Simulation summary

At the HSE level, the point defect Fe_{B} in zincblende boron nitride (charge 0, spin 5/2, about Td symmetry, nucleus: B with 4 N at 1.54 to 1.57 Å, 5.13 Å from the atom with the most spin, mean of 12 alike) shows a quadrupole coupling eQVzz/h of ¹¹B of 0.12 MHz, a net spin on the atom (in its Voronoi cell) of 0.001 electrons and a net p spin on the atom (in its PAW sphere) of 0.001 electrons.